First-principles data

Mn_Al substitutional defect at the Σ9 (221)[1-10] symmetric tilt GB in NiAl (CsCl type), A = 0.74 nm² per solute by DFT (PBEsol) (remark: not checked against measurements) => ΔE_seg for the lowest-energy segregation site, bulk NiAl substitutional reference (negative = attractive) -0.12 eV
Cu substituting for Al at the coincidence interface of NiAl(110) with N-terminated wurtzite AlN(000-1), substituting on the most compressed Al site, one solute atom per 0.93 nm², matched at 8:11 surface cells, rotated by 12.4°, AlN strained by 3.7% and -2.7% by DFT (r2SCAN) (remark: not checked against measurements; an idealized interface, with no sites tried inside the AlN) => solute binding energy relative to a substitutional site in bulk NiAl, negative if bound 0.08 eV